Calculated properties

At the LAK on r²SCAN geometries level, crystalline InGaZnO<sub>4</sub> (R3m) at a substitutional Ti doping level of 1.4×10²¹/cm³ (In-site fraction 11.1%) (crystal with Ga and Zn in separate layers, periodic array of neutral dopants, at the undoped r2SCAN lattice, no spin-orbit coupling) (remark: not checked against measurements; its carriers are neither clearly free nor bound) shows a mean energy of the second-lowest majority-spin Ti d level in the conduction band (above the valence band edge) of 3.76 eV, a bottom of the second-lowest majority-spin Ti d level in the conduction band (above the valence band edge) of 3.70 eV, a top of the second-lowest majority-spin Ti d level in the conduction band (above the valence band edge) of 3.89 eV, a filling of the second-lowest majority-spin Ti d level in the conduction band of 0.0 % and a share on Ti of the second-lowest majority-spin Ti d level in the conduction band of 82 %.